When the gas-phase dissociation InMeF2 → InF2 + CH3 is calculated with r2SCAN-D4//ωB97X-D3(BJ) (remark: not checked against measurements), the bond dissociation energy (BDE) at 0 K is 2.44 eV.
When the gas-phase dissociation GeMe → Ge + CH3 is calculated with ωB97M-V//ωB97X-D3(BJ) (remark: not checked against measurements; an atom's spin-orbit lowering may be too small), the bond dissociation energy (BDE) at 0 K is 2.61 eV.
We ran CCSD(T)//ωB97X-D3(BJ) on the gas-phase dissociation LaMe2(OH) → LaMe2 + OH (remark: not checked against measurements) and found that its bond dissociation energy (BDE) at 0 K is 5.33 eV.
When IrOCl2 → IrOCl + Cl (gas phase) is calculated with PBE0-D3(BJ)//ωB97X-D3(BJ) (remark: not checked against measurements), the bond dissociation energy (BDE) at 0 K is 3.18 eV.
We ran ωB97M-V//ωB97X-D3(BJ) on the gas-phase dissociation PCl2(NEt2) → PCl2 + NEt2 (remark: not checked against measurements) and found that its bond dissociation energy (BDE) at 0 K is 3.12 eV.
When SiHI2 → SiHI + I (gas phase) is calculated with r2SCAN-D4//ωB97X-D3(BJ) (remark: not checked against measurements), the bond dissociation energy (BDE) at 0 K is 2.22 eV.
When the gas-phase dissociation TiCl3(NEt2) → TiCl3 + NEt2 is calculated with PBE0-D3(BJ)//ωB97X-D3(BJ) (remark: not checked against measurements), the bond dissociation energy (BDE) at 0 K is 3.01 eV.
We ran PBE0-D3(BJ)//ωB97X-D3(BJ) on the gas-phase dissociation SiF4(NHMe2) → SiF4 + HNMe2 (remark: not checked against measurements) and found that its bond dissociation energy (BDE) at 0 K is 0.53 eV.
When the gas-phase dissociation Hf(SiMe3)(OMe)3 → Hf(SiMe3)(OMe)2 + OCH3 is calculated with r2SCAN-D4//ωB97X-D3(BJ) (remark: not checked against measurements), the bond dissociation energy (BDE) at 0 K is 5.29 eV.
When SnHBr2 → SnBr2 + H (gas phase) is calculated with B2GP-PLYP-D3(BJ)//ωB97X-D3(BJ) (remark: not checked against measurements), the bond dissociation energy (BDE) at 0 K is 0.95 eV.
When the gas-phase dissociation RuOI2 → RuI2 + O is calculated with B2GP-PLYP-D3(BJ)//ωB97X-D3(BJ) (remark: not checked against measurements; a ground state's spin is unsure), the bond dissociation energy (BDE) at 0 K is 5.03 eV.
When RuF2Cl2 → RuF2Cl + Cl (gas phase) is calculated with CCSD(T)//ωB97X-D3(BJ) (remark: not checked against measurements; some of this molecule's thresholds have a large triples correction; a ground state's spin is unsure), the bond dissociation energy (BDE) at 0 K is 2.11 eV.
We ran PBE0-D3(BJ)//ωB97X-D3(BJ) on the dissociation of gaseous Co2(CO)8 into two Co(CO)4 fragments (remark: not checked against measurements; the double hybrid and the other functionals disagree) and found that its bond dissociation energy (BDE) at 0 K is 0.85 eV.
When the gas-phase dissociation ZrCl4(thf) → ZrCl3(thf) + Cl (thf: tetrahydrofuran) is calculated with PBE0-D3(BJ)//ωB97X-D3(BJ) (remark: not checked against measurements), the bond dissociation energy (BDE) at 0 K is 4.70 eV.
We ran ωB97M-V//ωB97X-D3(BJ) on the gas-phase dissociation Sb(NMe2) → Sb + NMe2 (remark: not checked against measurements; a ground state's spin is unsure) and found that its bond dissociation energy (BDE) at 0 K is 1.88 eV.
When GeH2Cl → GeHCl + H (gas phase) is calculated with CCSD(T)//ωB97X-D3(BJ) (remark: not checked against measurements), the bond dissociation energy (BDE) at 0 K is 1.91 eV.
When the gas-phase dissociation SeH(SiMe3) → Se(SiMe3) + H is calculated with B2GP-PLYP-D3(BJ)//ωB97X-D3(BJ) (remark: not checked against measurements), the bond dissociation energy (BDE) at 0 K is 3.19 eV.
When vapor-phase MoCl2(OH) splitting into neutral MoCl2 and OH fragments is calculated with r2SCAN-D4//ωB97X-D3(BJ) (remark: not checked against measurements), the bond dissociation energy (BDE) at 0 K is 4.27 eV.
When TaCl(NH2) → Ta(NH2) + Cl (gas phase) is calculated with PBE0-D3(BJ)//ωB97X-D3(BJ) (remark: not checked against measurements; a ground state's spin is unsure), the bond dissociation energy (BDE) at 0 K is 5.00 eV.
We ran PBE0-D3(BJ)//ωB97X-D3(BJ) on IrCl(CO)2 → Ir(CO)2 + Cl (gas phase) (remark: not checked against measurements; includes a large, rough spin-orbit shift) and found that its bond dissociation energy (BDE) at 0 K is 4.00 eV.
When AuCl(PF3) → Au(PF3) + Cl (gas phase) is calculated with PBE0-D3(BJ)//ωB97X-D3(BJ) (remark: not checked against measurements), the bond dissociation energy (BDE) at 0 K is 4.50 eV.
We ran r2SCAN-D4//ωB97X-D3(BJ) on SiOCl2 → SiCl2 + O (gas phase) (remark: not checked against measurements) and found that its bond dissociation energy (BDE) at 0 K is 5.63 eV.
We ran r2SCAN-D4//ωB97X-D3(BJ) on the gas-phase dissociation WOCl4(PMe3) → WCl4(PMe3) + O (remark: not checked against measurements) and found that its bond dissociation energy (BDE) at 0 K is 5.81 eV.
When TaOCl → TaCl + O (gas phase) is calculated with CCSD(T)//ωB97X-D3(BJ) (remark: not checked against measurements; a ground state's spin is unsure; lacks the spin-orbit correction), the bond dissociation energy (BDE) at 0 K is 8.21 eV.
We ran ωB97M-V//ωB97X-D3(BJ) on the gas-phase dissociation TaMeCl2 → TaMeCl + Cl (remark: not checked against measurements; a ground state's spin is unsure) and found that its bond dissociation energy (BDE) at 0 K is 5.15 eV.
When the gas-phase dissociation NiPr → iPr + N (parent molecule: isopropylnitrene) is calculated with CCSD(T)//ωB97X-D3(BJ) (remark: not checked against measurements), the bond dissociation energy (BDE) at 0 K is 2.98 eV.
We ran CCSD(T)//ωB97X-D3(BJ) on the gas-phase dissociation WO2S → WO2 + S (remark: not checked against measurements) and found that its bond dissociation energy (BDE) at 0 K is 4.40 eV.
When B(GeH3)Cl2 → B(GeH3)Cl + Cl (gas phase) is calculated with CCSD(T)//ωB97X-D3(BJ) (remark: not checked against measurements), the bond dissociation energy (BDE) at 0 K is 5.05 eV.
We ran ωB97M-V//ωB97X-D3(BJ) on the gas-phase dissociation GaCl3(NMe3) → GaCl3 + NMe3 (remark: not checked against measurements) and found that its bond dissociation energy (BDE) at 0 K is 1.67 eV.
We ran B2GP-PLYP-D3(BJ)//ωB97X-D3(BJ) on the gas-phase dissociation GaCl2(NMe3) → GaCl(NMe3) + Cl (remark: not checked against measurements) and found that its bond dissociation energy (BDE) at 0 K is 2.67 eV.
When vapor-phase Ge(OAc)2 splitting into neutral Ge(OAc) and OAc fragments is calculated with PBE0-D3(BJ)//ωB97X-D3(BJ) (remark: not checked against measurements), the bond dissociation energy (BDE) at 0 K is 3.96 eV.
We ran CCSD(T)//ωB97X-D3(BJ) on the gas-phase dissociation ZnEt(OEt) → Zn(OEt) + C2H5 (remark: not checked against measurements) and found that its bond dissociation energy (BDE) at 0 K is 3.08 eV.